Calculated properties

* nitrided SiO2 on Si(001), Si atom (bonded to 1 H at 1.50 Å, 1 N at 1.75 Å and 2 Si at 2.33 to 2.35 Å; bonded to the added H; 1.3 Å into the Si from the interface) at a regular Si-Si bond with added 2 H (charge 0; 1.3 Å into the Si from the interface) in a stack: r2SCAN ΔSCF on HSE06 geometries (remark: atoms' shifts narrowly missed their lab check; one small model of the interface; the frozen core made Si's shifts 12% too large in test molecules) core-level Si 2p binding-energy shift (relative to the mean line inside the Si without the defect) 0.83 eV